ordered Sc₀.₂₅Al₀.₇₅N in Pm3̄m
functional: PET-MAD-S 1.6 (machine-learned potential)
shear modulus (Hill average): 203.4 GPa
Young's modulus (Hill average): 476.9 GPa
energy of mixing from ScN and AlN in the Fm-3m structure: 153.3 meV/atom
Poisson's ratio (Hill average): 0.172
longitudinal speed of sound in a polycrystal: 11.15 km/s
transverse speed of sound in a polycrystal: 7.017 km/s

ordered Si₂.₅Ge₀.₅N₄ in Pm, C_N (site 8 of 8), 12.5% C doping
functional: DFT (PBEsol)
net spin moment of the cell: 0.989 μB
largest spin moment on one atom: 0.219 μB

TiFeB₂ in Pmn2₁
functional: r2SCAN meta-GGA
remark: not the ground state
density of states within about 0.2 eV of the Fermi level: 0.343 states/eV per atom
spin polarisation near the Fermi level: 20.85 %
largest spin moment on one atom: 2.093 μB

H₂InCrO₄ in Pm, neutral Cr_In, 32-atom host supercell
functional: DFT (PBE)
mean outward shift of the defect site's first shell of neighbours: -0.125 Å
largest shift of a host atom: 0.157 Å

titanium orthosilicate(100) slab in Cmmm, film 9.4 angstroms in thickness
functional: DFT (PBEsol)
surface energy: 1.05 J/m²

copper chromium disulfide in R3m
functional: DFT (PBEsol)
theoretical gap between filled and empty levels: 0.120 eV

AgCu₃O₂ in R3̄m
functional: PBE+U
electron effective mass: 1.30 electron masses

monazite-type strontium chromate(001) slab, film 6.9 angstroms in thickness
functional: DFT (PBE)
remark: doubtful: it includes the strain energy of another functional's geometry
surface energy: 0.23 J/m²

CsAuI₂Cl in I4/mmm
functional: AM05
remark: doubtful: it includes the strain energy of another functional's geometry
energy of mixing from CsAuCl3 and CsAuI3 in the I4/mmm structure: -3.306 meV/atom

WMoGeSi₃(010) slab in Amm2, film 4.6 angstroms in thickness
functional: r2SCAN meta-GGA
work function: 4.45 eV

Ru2HgSi in P4/mmm, neutral Ru-on-Si antisite, 32-atom cell, from the pure elements
functional: DFT (PBE)
remark: doubtful: it includes the strain energy of another functional's geometry
formation energy: 3.03 eV

fluorite-type lead(II) fluoride(111) slab, film 10.2 angstroms in thickness
functional: HSE06@PBE
ionization energy: 7.62 eV

ordered HgSe₀.₅S₀.₅ in P4̄m2
functional: DFT (PBEsol)
density: 7.834 g/cm³
mean distance to the nearest neighbour: 2.582 Å
mean distance from S to its 4 nearest neighbours: 2.560 Å
mean distance from Se to its 4 nearest neighbours: 2.647 Å

B1 magnesia(001) slab, film 8.4 angstroms in thickness
functional: r2SCAN meta-GGA
ionization energy: 5.45 eV
measured: MgO (Fm-3m): ionisation energy 6.7 eV (MIES)

tungsten trisulphide in P4/ncc
functional: r2SCAN+D3(BJ)
formation energy: -0.46 eV per atom

MnP-type NiSi in Pnma, (100) surface, 5.1 Å film
functional: DFT (PBEsol)
mean distance to the nearest neighbour: 2.264 Å
distance between the film's outermost nuclei: 4.191 Å
shortest distance between two atoms: 2.248 Å